Relaxed structures from a DFT study of P on In's site near the interface of Al2O3 on In-terminated InP(001)

They can include metastable forms and reference structures, such as a clean host or a free molecule. Learned potentials proposed many of the starting structures, and made any amorphous part.

A periodic cell (Al58H2In55O98P49, charge -1, net moment 1 μB), relaxed in r2SCAN:
262
Lattice="11.8136 0 0 0 11.8136 0 0.3338 0.4991 31.6408" pbc="T T T"
In 6.443 5.718 0.007
In 0.494 0.137 0.081
O 7.878 10.856 0.113
In 8.972 3.058 0.152
In 2.748 3.31 0.234
In 11.499 6.29 0.169
In 6.048 0.043 0.43
In 8.905 9.226 0.906
In 2.916 9.085 0.999
P 4.503 4.759 1.536
P 7.391 1.784 1.694
P 10.269 4.647 1.693
P 1.525 1.717 1.82
P 1.34 7.406 1.838
P 7.289 7.489 1.758
P 10.626 10.78 1.848
P 4.528 10.639 2.032
In 5.869 3.276 3.142
In 8.942 0.304 3.196
In 11.792 3.189 3.193
In 3.041 6.064 3.218
In 8.819 6.09 3.25
In 11.834 9.107 3.31
In 2.947 0.322 3.392
In 5.948 8.986 3.371
P 4.515 1.776 4.731
P 10.34 1.762 4.744
P 1.521 4.611 4.674
P 7.352 4.637 4.729
P 10.335 7.576 4.697
P 7.482 10.564 4.667
P 4.394 7.574 4.774
P 1.522 10.548 4.786
In 5.975 0.216 6.164
In 11.805 0.228 6.206
In 2.968 3.169 6.219
In 8.851 3.195 6.226
In 5.911 6.112 6.236
In 11.859 6.115 6.156
In 8.897 9.076 6.198
In 2.963 9.075 6.277
P 10.369 4.667 7.649
P 1.484 1.691 7.671
P 7.41 1.685 7.682
P 4.424 4.645 7.692
P 1.468 7.58 7.691
P 7.403 7.614 7.665
P 10.359 10.534 7.684
P 4.479 10.573 7.653
In 2.962 0.197 9.144
In 8.91 6.15 9.141
In 8.889 0.206 9.165
In 5.913 3.165 9.153
In 11.817 3.178 9.158
In 2.937 6.098 9.18
In 11.806 9.044 9.199
In 5.915 9.078 9.153
P 4.42 1.695 10.589
P 10.386 1.662 10.621
P 7.417 4.67 10.572
P 4.44 7.575 10.603
P 1.477 10.542 10.617
P 7.393 10.544 10.612
P 1.472 4.63 10.656
P 10.367 7.546 10.703
In 8.856 3.14 12.028
In 5.881 0.21 12.059
In 2.897 3.073 12.133
In 5.956 6.133 12.089
In 2.906 9.001 12.069
In 8.865 9.082 12.109
In 11.932 0.276 12.182
In 11.837 6.039 12.241
P 7.332 1.748 13.474
P 4.47 4.617 13.482
P 4.366 10.527 13.465
P 10.318 10.594 13.534
P 7.365 7.644 13.596
P 1.338 1.889 13.701
P 10.193 4.59 13.663
P 1.47 7.601 13.67
In 2.885 0.274 14.831
In 8.9 0.406 14.95
In 5.884 3.173 15.044
In 3.06 6.061 15.011
In 5.931 9.247 14.98
In 11.586 8.999 15.079
In 8.822 6.184 15.166
P 10.799 3.902 15.677
P 10.452 1.862 16.349
P 1.686 4.344 16.309
P 4.692 1.3 16.361
P 1.282 10.712 16.353
P 7.342 10.808 16.436
P 4.537 7.641 16.466
P 7.347 4.582 16.618
P 10.45 7.428 16.709
In 2.826 9.117 17.483
In 8.845 9.131 17.501
In 3.154 2.746 17.587
In 6.311 6.474 17.898
In 8.861 2.94 18.046
In 1.642 5.685 18.318
In 6.095 0.314 18.402
O 1.454 7.742 18.387
O 7.299 8.121 18.582
In 1.093 11.737 18.666
O 1.616 1.924 18.864
O 7.775 1.382 19.143
O 4.429 3.311 19.163
O 2.697 10.366 19.21
H 9.539 3.945 19.286
O 8.597 10.244 19.385
O 3.342 5.971 19.688
O 4.377 0.701 19.768
O 5.615 10.215 19.817
O 0.781 4.598 19.941
O 6.03 5.88 19.948
Al 0.842 8.316 19.886
Al 7.126 9.295 19.893
Al 4.63 4.805 19.987
O 11.185 9.239 19.985
Al 1.145 2.882 20.254
Al 10.048 10.691 20.343
Al 4.007 10.867 20.307
O 11.617 11.673 20.278
Al 4.39 2.236 20.746
Al 7.952 1.435 20.935
O 11.814 7.076 20.887
O 11.422 2.469 21.009
O 2.266 8.356 21.005
O 6.248 2.205 21.144
Al 3.096 6.842 21.189
O 9.531 0.498 21.329
O 2.606 2.92 21.266
Al 0.448 5.5 21.407
O 7.143 8.259 21.392
Al 6.199 6.731 21.521
O 4.747 4.05 21.59
Al 10.825 8.435 21.647
O 8.516 3.082 21.712
O 9.492 9.701 21.747
Al 11.363 0.809 21.848
O 3.179 10.666 21.97
Al 10.246 3.266 22.108
Al 6.711 3.688 22.137
O 2.125 5.661 22.143
O 4.545 6.934 22.14
O 7.292 11.964 22.129
O 4.269 1.179 22.358
O 10.877 4.921 22.361
O 1.233 0.913 22.58
Al 3.064 4.075 22.598
O 6.907 5.464 22.553
Al 2.128 9.294 22.552
O 9.751 7.439 22.675
Al 8.355 8.64 22.739
O 0.307 9.157 22.673
Al 5.946 1.085 22.805
Al 8.926 11.508 23.002
Al 2.85 12.139 23.012
O 10.808 11.53 23.295
O 10.958 2.331 23.444
O 6.465 2.7 23.588
Al 10.189 6.035 23.629
O 2.826 8.11 23.728
O 1.577 3.751 23.761
O 4.12 4.753 23.887
O 8.452 10.029 23.937
Al 1.02 2.06 23.969
Al 3.767 6.567 23.991
Al 11.773 10.294 24.019
O 8.775 1.139 24.142
O 7.531 7.739 24.066
O 1.789 10.372 24.231
Al 7.17 6.041 24.259
O 8.883 5.22 24.45
O 6.107 0.447 24.584
O 2.768 1.256 24.554
O 11.664 6.378 24.573
Al 7.283 1.752 24.806
Al 1.13 5.122 24.867
O 5.261 6.861 24.869
Al 10.249 1.639 25.075
Al 2.369 8.978 25.213
Al 8.116 8.978 25.341
O 12.037 1.443 25.419
Al 5.007 4.543 25.393
O 6.739 4.783 25.43
O 2.562 5.982 25.379
O 10.963 9.587 25.413
O 6.313 9.587 25.62
O 9.402 7.619 25.774
Al 8.472 4.144 25.899
Al 11.32 7.787 25.869
O 10.165 3.331 25.967
Al 3.661 1.402 26.075
O 4.587 2.962 26.14
Al 5.372 8.177 26.065
Al 6.045 11.267 26.056
O 7.772 2.518 26.256
O 3.69 8.76 26.336
O 1.006 4.294 26.448
O 1.21 8.329 26.352
O 9.694 0.481 26.483
O 4.532 11.818 26.752
O 8.556 9.746 26.932
Al 10.232 10.539 26.892
Al 0.725 0.988 27.005
O 4.467 5.327 27.003
Al 2.59 5.096 27.144
Al 11.374 3.6 27.236
O 11.071 6.547 27.19
Al 9.305 6.659 27.247
O 6.549 7.462 27.243
O 12.036 11.185 27.237
O 2.364 1.45 27.32
O 8.629 5.059 27.442
O 6.903 12.104 27.408
Al 8.394 1.301 27.59
Al 2.568 8.102 27.725
Al 4.788 3.647 27.898
O 11.507 2.006 28.044
O 1.902 6.441 28.098
Al 5.537 6.331 28.256
Al 7.642 8.869 28.28
O 3.048 3.806 28.373
O 10.794 9.433 28.421
O 4.138 7.56 28.507
Al 5.362 12.17 28.538
O 4.862 2.077 28.628
O 6.141 4.63 28.63
Al 12.064 6.145 28.555
O 6.074 9.689 28.644
O 8.826 7.482 28.674
O 8.556 2.687 28.762
O 11.649 4.442 28.815
O 1.983 9.534 28.836
Al 0.391 10.377 28.772
Al 7.87 4.265 28.909
Al 3.044 1.93 28.955
O 9.195 12.131 29.032
O 3.667 11.951 29.346
Al 10.639 1.237 29.42
Al 5.146 8.554 29.569
Al 10.004 8.409 29.688
O 11.464 7.126 29.806
O 8.468 9.554 29.782
O 6.088 7.088 29.922
O 11.776 11.723 29.892
Al 3.001 10.504 29.969
Al 8.029 11.223 30.001
O 6.43 12.039 30.015
O 1.712 2.163 30.142
Al 0.545 3.505 30.177
O 8.107 4.846 30.609
O 10.891 2.496 30.724
O 4.139 9.364 30.71
H 4.251 2.983 30.866
O 1.266 4.754 31.189
O 10.362 8.441 31.439
O 2.082 10.83 31.422

A periodic cell (Al58H2In55O98P49), relaxed in r2SCAN:
262
Lattice="11.8136 0 0 0 11.8136 0 0.3338 0.4991 31.6408" pbc="T T T"
In 6.442 5.726 -0.002
In 0.5 0.143 0.073
O 7.897 10.865 0.106
In 8.979 3.071 0.154
In 2.751 3.325 0.226
In 11.502 6.304 0.164
In 6.067 0.048 0.432
In 8.923 9.24 0.911
In 2.928 9.095 0.996
P 4.518 4.762 1.543
P 7.412 1.788 1.703
P 10.29 4.654 1.699
P 1.546 1.721 1.819
P 1.356 7.411 1.842
P 7.311 7.495 1.759
P 10.647 10.789 1.858
P 4.549 10.641 2.035
In 5.896 3.287 3.146
In 8.97 0.316 3.207
In 11.827 3.2 3.196
In 3.066 6.076 3.221
In 8.845 6.103 3.253
In 0.048 9.117 3.315
In 2.976 0.336 3.392
In 5.976 8.995 3.375
P 4.55 1.783 4.743
P 1.56 4.619 4.692
P 7.385 4.646 4.74
P 10.366 7.586 4.711
P 7.514 10.572 4.684
P 10.377 1.773 4.757
P 4.427 7.579 4.788
P 1.556 10.559 4.795
In 6.017 0.233 6.176
In 11.849 0.244 6.214
In 3.023 3.187 6.235
In 8.893 3.211 6.233
In 0.083 6.127 6.163
In 5.952 6.124 6.246
In 8.938 9.091 6.212
In 3.003 9.09 6.281
P 1.534 1.708 7.688
P 7.46 1.7 7.704
P 4.497 4.646 7.731
P 10.409 4.682 7.67
P 1.516 7.588 7.705
P 7.449 7.621 7.687
P 4.526 10.583 7.668
P 10.405 10.551 7.705
In 3.025 0.222 9.148
In 8.944 0.231 9.185
In 6.005 3.183 9.204
In 11.868 3.196 9.164
In 2.994 6.109 9.182
In 8.952 6.16 9.163
In 5.97 9.096 9.163
In 11.859 9.059 9.202
P 4.493 1.703 10.62
P 4.505 7.577 10.617
P 1.536 10.562 10.62
P 7.45 10.561 10.634
P 10.451 1.685 10.654
P 1.529 4.644 10.672
P 7.53 4.668 10.667
P 10.407 7.572 10.724
In 2.989 9.04 12.047
In 5.975 0.241 12.09
In 2.949 3.073 12.132
In 9.02 3.171 12.148
In 6.009 6.138 12.11
In 8.911 9.106 12.136
In 0.176 0.279 12.183
In 11.914 6.093 12.22
P 7.42 1.792 13.531
P 4.501 4.621 13.508
P 4.457 10.525 13.475
P 7.435 7.628 13.625
P 1.493 7.686 13.646
P 10.365 10.628 13.563
P 1.407 1.877 13.71
P 10.458 4.604 13.835
In 2.952 0.251 14.813
In 3.019 6.101 14.909
In 9.001 0.46 14.998
In 5.978 9.214 15.01
In 5.943 3.211 15.073
In 11.615 9.035 15.112
In 8.915 6.197 15.177
P 11.063 3.976 15.935
P 1.586 4.275 16.216
P 4.73 1.327 16.351
P 1.338 10.717 16.358
P 7.379 10.842 16.439
P 10.588 1.904 16.486
P 4.521 7.573 16.474
P 7.437 4.591 16.63
P 10.486 7.464 16.747
In 2.843 9.092 17.5
In 8.855 9.15 17.529
In 3.064 2.583 17.6
In 6.345 6.458 17.898
In 8.902 2.971 18.128
In 1.528 5.675 18.287
In 6.103 0.318 18.416
O 1.424 7.734 18.36
O 7.279 8.142 18.568
In 1.04 11.677 18.689
O 1.535 1.886 18.863
O 7.786 1.404 19.141
O 4.318 3.328 19.106
O 2.686 10.35 19.21
H 9.527 4.019 19.355
O 8.564 10.263 19.389
O 3.26 5.957 19.634
O 4.327 0.719 19.726
O 5.604 10.252 19.802
O 0.717 4.574 19.903
Al 4.56 4.807 19.949
O 5.969 5.875 19.919
Al 0.802 8.304 19.862
Al 7.101 9.303 19.895
O 11.158 9.244 19.959
Al 1.09 2.861 20.256
Al 3.984 10.884 20.304
O 11.581 11.67 20.298
Al 10.015 10.695 20.358
Al 4.343 2.239 20.734
O 11.764 7.058 20.843
Al 7.919 1.434 20.944
O 11.367 2.463 21.002
O 2.219 8.342 20.982
O 6.207 2.205 21.108
O 2.556 2.907 21.249
Al 3.039 6.822 21.155
O 9.492 0.489 21.339
Al 0.393 5.484 21.381
O 7.099 8.249 21.377
O 4.691 4.039 21.545
Al 6.151 6.721 21.502
Al 10.791 8.419 21.63
O 8.475 3.075 21.711
O 9.458 9.673 21.727
Al 11.32 0.815 21.876
O 3.15 10.652 21.952
Al 10.203 3.261 22.114
Al 6.667 3.679 22.12
O 2.071 5.639 22.101
O 4.492 6.914 22.099
O 7.248 11.962 22.12
O 4.229 1.157 22.329
O 10.839 4.912 22.353
O 6.859 5.454 22.531
Al 2.094 9.279 22.533
O 1.201 0.905 22.577
Al 3.014 4.068 22.582
O 9.721 7.423 22.659
Al 8.324 8.624 22.729
O 0.273 9.142 22.654
Al 5.9 1.069 22.807
Al 8.883 11.509 23.014
Al 2.813 12.115 23.011
O 10.769 11.512 23.295
O 10.925 2.305 23.428
O 6.417 2.686 23.567
Al 10.156 6.029 23.63
O 2.793 8.096 23.707
O 1.543 3.742 23.75
O 4.09 4.742 23.859
O 8.419 10.017 23.921
Al 1.004 2.048 23.973
Al 3.735 6.557 23.979
Al 11.741 10.277 24.008
O 8.736 1.141 24.136
O 7.506 7.725 24.053
Al 7.131 6.03 24.243
O 1.764 10.362 24.205
O 8.847 5.203 24.43
O 2.746 1.244 24.545
O 6.072 0.439 24.578
O 11.637 6.368 24.564
Al 7.24 1.753 24.801
O 5.237 6.853 24.842
Al 1.1 5.113 24.863
Al 10.218 1.631 25.075
Al 2.345 8.967 25.196
Al 8.093 8.965 25.332
O 12.01 1.438 25.413
Al 4.971 4.528 25.377
O 6.704 4.766 25.408
O 2.538 5.969 25.361
O 10.938 9.575 25.404
O 6.292 9.576 25.606
O 9.379 7.603 25.758
Al 8.443 4.138 25.89
Al 11.297 7.778 25.864
O 10.14 3.326 25.956
Al 3.639 1.386 26.072
O 4.56 2.949 26.125
Al 5.351 8.165 26.05
Al 6.023 11.254 26.054
O 7.743 2.514 26.249
O 1.188 8.321 26.338
O 3.668 8.746 26.316
O 0.983 4.285 26.44
O 9.668 0.472 26.47
O 4.509 11.803 26.746
O 8.537 9.735 26.92
Al 10.211 10.532 26.886
Al 0.701 0.981 27
O 4.444 5.317 26.987
Al 2.568 5.085 27.139
Al 11.349 3.594 27.232
O 11.049 6.541 27.184
Al 9.281 6.652 27.24
O 6.529 7.45 27.225
O 12.012 11.177 27.228
O 2.341 1.438 27.313
O 8.603 5.054 27.431
O 6.883 12.096 27.399
Al 8.374 1.295 27.584
Al 2.549 8.096 27.714
Al 4.77 3.638 27.887
O 11.484 2 28.037
O 1.881 6.435 28.085
Al 5.519 6.323 28.245
Al 7.624 8.866 28.274
O 3.029 3.794 28.361
O 10.775 9.427 28.413
Al 12.044 6.14 28.549
O 4.121 7.554 28.493
Al 5.349 12.159 28.539
O 4.846 2.067 28.616
O 6.122 4.623 28.62
O 6.053 9.684 28.628
O 8.807 7.478 28.668
O 8.539 2.682 28.751
O 11.636 4.436 28.809
O 1.965 9.528 28.827
Al 0.372 10.373 28.765
Al 3.029 1.918 28.946
Al 7.852 4.258 28.904
O 9.186 12.125 29.019
O 3.653 11.943 29.341
Al 10.626 1.234 29.42
Al 5.128 8.548 29.556
Al 9.987 8.405 29.682
O 11.441 7.115 29.802
O 8.448 9.548 29.775
O 6.074 7.084 29.911
O 11.767 11.721 29.888
Al 2.984 10.496 29.963
Al 8.026 11.219 29.998
O 6.424 12.031 30.016
O 1.704 2.158 30.14
Al 0.541 3.505 30.172
O 8.099 4.843 30.604
O 10.884 2.497 30.721
O 4.126 9.357 30.701
H 4.253 3.021 30.843
O 1.264 4.755 31.182
O 10.369 8.459 31.43
O 2.079 10.829 31.423

A periodic cell (Al58H2In55O98P49, charge -2), relaxed in r2SCAN:
262
Lattice="11.8136 0 0 0 11.8136 0 0.3338 0.4991 31.6408" pbc="T T T"
In 6.449 5.708 0.016
In 0.495 0.14 0.084
O 7.855 10.846 0.115
In 8.978 3.048 0.151
In 2.751 3.298 0.239
In 11.504 6.28 0.173
In 6.034 0.051 0.423
In 8.893 9.218 0.892
In 2.911 9.09 1.001
P 4.488 4.767 1.533
P 7.376 1.792 1.686
P 10.254 4.652 1.692
P 1.506 1.723 1.825
P 1.328 7.418 1.837
P 7.272 7.495 1.755
P 10.607 10.784 1.836
P 4.512 10.656 2.031
In 5.848 3.281 3.139
In 8.92 0.306 3.187
In 11.769 3.196 3.194
In 3.019 6.07 3.217
In 8.799 6.097 3.248
In 11.81 9.116 3.305
In 2.924 0.328 3.396
In 5.927 8.997 3.365
P 4.484 1.792 4.727
P 10.303 1.777 4.734
P 1.486 4.627 4.669
P 7.321 4.652 4.721
P 10.304 7.592 4.69
P 7.451 10.581 4.659
P 4.362 7.592 4.763
P 1.488 10.562 4.782
In 5.938 0.23 6.163
In 11.767 0.247 6.198
In 2.929 3.185 6.215
In 8.813 3.208 6.224
In 5.872 6.128 6.229
In 11.816 6.127 6.157
In 8.859 9.09 6.193
In 2.926 9.087 6.273
P 10.313 4.692 7.648
P 7.349 7.641 7.649
P 4.434 10.594 7.644
P 1.438 1.714 7.66
P 7.359 1.711 7.674
P 4.376 4.671 7.678
P 1.424 7.598 7.678
P 10.31 10.564 7.665
In 2.912 0.219 9.14
In 8.834 6.171 9.142
In 8.837 0.23 9.159
In 5.854 3.189 9.151
In 11.767 3.202 9.154
In 2.89 6.12 9.179
In 5.864 9.099 9.156
In 11.755 9.072 9.176
P 4.365 1.716 10.581
P 10.326 1.691 10.604
P 1.424 4.653 10.642
P 7.32 4.713 10.573
P 4.378 7.607 10.599
P 1.421 10.562 10.594
P 7.334 10.579 10.602
P 10.287 7.604 10.662
In 8.786 3.179 11.999
In 5.827 0.239 12.071
In 2.839 3.086 12.139
In 5.851 6.163 12.132
In 2.856 9.045 12.075
In 8.791 9.118 12.117
In 11.867 0.287 12.165
In 11.767 6.104 12.173
P 7.269 1.801 13.464
P 4.344 4.65 13.518
P 4.296 10.581 13.474
P 10.233 10.651 13.529
P 10.101 4.703 13.558
P 1.376 7.651 13.626
P 7.284 7.689 13.592
P 1.264 1.89 13.676
In 2.816 0.324 14.879
In 8.846 0.492 14.969
In 5.811 3.218 15.047
In 2.738 5.95 15.034
In 5.825 9.257 14.993
In 11.516 9.053 15.059
In 8.761 6.227 15.162
P 10.763 4.016 15.581
P 1.078 4.224 16.129
P 10.468 1.94 16.323
P 4.576 1.42 16.386
P 4.433 7.557 16.393
P 1.262 10.689 16.365
P 7.254 10.866 16.424
P 7.309 4.606 16.601
P 10.388 7.489 16.685
In 2.785 9.047 17.484
In 8.768 9.176 17.456
In 3.144 3.037 17.599
In 6.232 6.485 17.892
In 8.854 2.97 18.023
In 1.849 5.518 18.224
In 6.044 0.43 18.368
O 1.488 7.608 18.385
O 7.249 8.131 18.543
In 1.176 11.746 18.667
O 1.684 1.918 18.871
O 7.785 1.387 19.131
O 4.598 3.23 19.212
O 2.732 10.33 19.191
H 9.502 3.97 19.283
O 8.622 10.201 19.387
O 3.48 5.949 19.736
O 4.413 0.644 19.799
O 0.857 4.575 19.948
Al 0.856 8.205 19.863
Al 7.134 9.267 19.894
O 5.613 10.128 19.881
Al 4.732 4.75 20.006
O 6.127 5.84 19.962
O 11.227 9.18 19.99
Al 1.207 2.867 20.256
Al 10.093 10.638 20.323
Al 4.034 10.803 20.309
O 11.663 11.623 20.263
Al 4.438 2.189 20.757
Al 7.993 1.403 20.925
O 11.834 7.033 20.93
O 11.477 2.437 21.014
O 2.286 8.309 20.998
O 6.292 2.148 21.177
Al 3.169 6.82 21.194
O 9.576 0.47 21.309
O 2.672 2.899 21.279
Al 0.514 5.462 21.403
O 7.207 8.222 21.39
Al 6.254 6.704 21.527
O 4.825 4.026 21.63
O 8.561 3.05 21.711
Al 10.868 8.406 21.658
Al 11.411 0.765 21.812
O 9.54 9.683 21.757
O 3.187 10.635 21.968
Al 10.293 3.235 22.101
Al 6.745 3.658 22.144
O 7.347 11.929 22.139
O 2.189 5.648 22.162
O 4.607 6.937 22.174
O 4.312 1.134 22.38
O 10.932 4.888 22.36
Al 2.15 9.259 22.533
O 1.266 0.892 22.58
Al 3.125 4.058 22.604
O 6.966 5.438 22.565
O 9.786 7.419 22.696
Al 8.394 8.618 22.741
O 0.339 9.131 22.695
Al 5.997 1.057 22.802
Al 8.974 11.48 22.991
Al 2.88 12.108 23.02
O 10.851 11.517 23.287
O 10.993 2.336 23.465
O 6.516 2.679 23.601
Al 10.245 6 23.613
O 2.854 8.101 23.735
O 1.62 3.735 23.767
O 4.156 4.749 23.902
O 8.491 10.007 23.942
Al 1.046 2.047 23.961
Al 3.8 6.56 23.976
Al 11.81 10.286 24.023
O 8.822 1.108 24.15
O 7.549 7.723 24.075
O 1.821 10.372 24.243
Al 7.25 6.012 24.252
O 8.942 5.201 24.46
O 6.154 0.426 24.592
O 2.798 1.248 24.557
O 11.7 6.361 24.581
Al 7.331 1.728 24.806
Al 1.17 5.104 24.866
O 5.265 6.831 24.912
Al 10.288 1.63 25.075
Al 2.398 8.974 25.212
Al 8.14 8.966 25.343
O 12.071 1.43 25.422
Al 5.042 4.598 25.411
O 6.786 4.788 25.445
O 2.593 5.968 25.394
O 10.994 9.582 25.42
O 6.335 9.577 25.633
O 9.425 7.615 25.784
Al 8.508 4.13 25.909
Al 11.347 7.776 25.863
O 10.193 3.316 25.984
Al 3.691 1.424 26.07
O 4.608 2.994 26.148
Al 5.392 8.166 26.075
Al 6.072 11.261 26.063
O 7.803 2.504 26.261
O 3.714 8.766 26.347
O 1.238 8.322 26.354
O 9.726 0.474 26.5
O 1.033 4.289 26.456
O 4.562 11.837 26.755
O 8.579 9.739 26.937
Al 10.259 10.53 26.89
Al 0.757 0.983 27.008
O 4.493 5.343 27.036
Al 2.614 5.101 27.147
Al 11.405 3.593 27.241
O 11.098 6.547 27.196
O 12.067 11.181 27.245
O 2.392 1.462 27.32
Al 9.332 6.654 27.253
O 6.569 7.468 27.267
O 6.928 12.096 27.42
O 8.662 5.052 27.451
Al 8.419 1.295 27.595
Al 2.589 8.104 27.727
Al 4.81 3.658 27.903
O 11.539 2.001 28.055
O 1.926 6.442 28.109
Al 5.555 6.337 28.277
Al 7.665 8.863 28.284
O 3.069 3.813 28.388
O 10.816 9.432 28.429
O 4.156 7.574 28.524
Al 5.377 12.185 28.532
O 4.883 2.089 28.636
O 6.167 4.633 28.645
Al 12.088 6.145 28.56
O 8.849 7.476 28.682
O 6.107 9.694 28.669
O 8.582 2.686 28.771
O 11.667 4.442 28.82
O 2.003 9.535 28.845
Al 0.411 10.377 28.779
Al 7.894 4.264 28.913
Al 3.064 1.941 28.956
O 9.204 12.13 29.048
O 3.683 11.959 29.345
Al 10.651 1.235 29.419
Al 5.166 8.563 29.583
Al 10.025 8.405 29.692
O 11.486 7.126 29.81
O 8.492 9.552 29.79
O 6.099 7.09 29.94
O 11.787 11.723 29.897
Al 3.019 10.513 29.971
Al 8.025 11.217 29.998
O 6.434 12.051 30.013
O 1.733 2.169 30.149
Al 0.558 3.503 30.179
O 8.122 4.847 30.615
O 10.905 2.493 30.728
O 4.157 9.378 30.721
H 4.271 2.95 30.904
O 1.272 4.752 31.197
O 10.367 8.428 31.447
O 2.091 10.839 31.419
